DFT results

At the HSE06 on r2SCAN geometries level, an O atom (bonded to 1 In, 1 Ga and 1 Zn; 3.42 Å from the defect) at interstitial H (charge -1; as a hydroxyl; nearest metals Zn at 2.2 Å, Zn at 2.3 Å, Ga at 2.4 Å, In at 2.7 Å and In at 3.0 Å) in amorphous InGaZnO4 (remark: such values missed their lab check; a learned potential made the glass; it may ionize in a larger cell; metals trap two of the electrons, and in HSE06 such forms are almost never as stable as charge +1; includes a lasting rearrangement of the glass) shows a ¹⁷O NMR quadrupolar coupling parameter C_Q of 4.35 MHz.